Computed values

Formula; System; Functional; Remark; Result
GaMe3 adsorbed on dried amorphous SiO2, with strained, exposed Si and 1.4 free OH per nm²; adsorbed as the whole molecule, 0.69 per square nanometre; r²SCAN+rVV10; "one small patch, and a learned potential made the glass; the surface is metastable, as it has a lower form; at best metastable, as a reacted form is lower in r2SCAN+rVV10"; "surface deformation energy 0.03 eV; deformation energy of the adsorbate 0.07 eV; E_int between the deformed adsorbate and surface -0.85 eV; non-local dispersion part of the adsorption energy -0.33 eV"
atomic F adsorbed on Si(111), with one F on each top Si atom; coverage 0.87 per nm²; r²SCAN+rVV10; "an idealized termination; a bond of the surface opens"; "surface deformation energy 2.43 eV; E_int between the deformed adsorbate and surface -5.98 eV; non-local dispersion part of the adsorption energy -0.08 eV; change in zero-point energy upon adsorption 0.07 eV; largest harmonic wavenumber of the adsorbed species 835 cm^-1"
iPrOH adsorbed on amorphous Si2N2O with 1.7 NH2, 3.4 OH and 3.4 NH per nm²; adsorbed as the whole molecule, 0.85 per square nanometre; r²SCAN+rVV10; "one small patch, and a learned potential made the glass; the surface is metastable, as it has a lower form"; "surface deformation energy 0.15 eV; deformation energy of the adsorbate 0.02 eV; E_int between the deformed adsorbate and surface -1.15 eV; non-local dispersion part of the adsorption energy -0.24 eV"
RuO₄ on amorphous HfO₂ with 6.7 OH/nm²; adsorbed as the whole molecule, 0.84 per square nanometre; r²SCAN+rVV10; "the gap nearly closes, so it's sensitive to the cell and method; one small patch, and a learned potential made the glass"; "surface deformation energy 0.16 eV; deformation energy of the adsorbate 0.04 eV; E_int between the deformed adsorbate and surface -1.11 eV; non-local dispersion part of the adsorption energy -0.43 eV; change in zero-point energy upon adsorption 0.01 eV; largest harmonic wavenumber of the adsorbed species 973 cm^-1"